First-principles data

crystal  system  theory  remark  segregation energy from the same sort of site in bulk RuAl (negative if bound) (most stable site) [eV]
silicon replacing aluminum at a Σ9 (221)/[1-10] symmetrical tilt grain boundary in RuAl with the CsCl structure  number of solute atoms per unit GB area = 1.25 nm⁻²  DFT-PBEsol  not checked against measurements  -0.30